We ran PBEsol on hafnium titanate (#47) (applied [100]–[001] shear of +6.75%) and found that its theoretical VBM–CBM gap is 1.9 eV. When HfTiO4 (orthorhombic, Pbcn) is measured, the optical gap is 3.42 eV (film, as deposited, indirect allowed transition, XPS Hf:Ti 0.48:0.52, optical absorption).
We ran PBE on aluminum niobate (#113) and found that its theoretical VBM–CBM gap is 2.7 eV.
When niningerite (magnesium sulfide) is calculated with PBEsol, the theoretical VBM–CBM gap is 2.7 eV.
When Cd3S2Te (#156) is calculated with PBE0, the theoretical VBM–CBM gap is 1.5 eV.
When In6Se (R-3m) is calculated with LDA, the theoretical VBM–CBM gap is 0.0 eV.
When Sb4SeTe5 (#1) (+3% biaxial strain parallel to (100), zero out-of-plane strain) is calculated with rev-vdW-DF2, the theoretical VBM–CBM gap is 0.2 eV.
We ran PBE0 on antiperovskite Ca3PbO (Pm-3m) (at 1 GPa) and found that its theoretical VBM–CBM gap is 1.1 eV.
We ran LDA on Al2O6SrTi (#123) and found that its theoretical VBM–CBM gap is 0.3 eV.
We ran r2SCAN on Al2AsSb (R3m) and found that its theoretical VBM–CBM gap is 0.9 eV.
We ran PBE on LaNb2O8Sc (#82) (-1.5% axial strain in the [001] direction) and found that its theoretical VBM–CBM gap is 3.4 eV.
We ran PBE on Ge5N8Si (#6) (at a pressure of 20 GPa) and found that its theoretical VBM–CBM gap is 2.9 eV.
We ran SCAN on PbSi (#221) and found that its theoretical VBM–CBM gap is 0.0 eV.